Calculated properties

formula	space group	method	surface energy [J m⁻²]
tetragonal Zr4CoCu(110) surface	P4/mcc	r2SCAN	1.70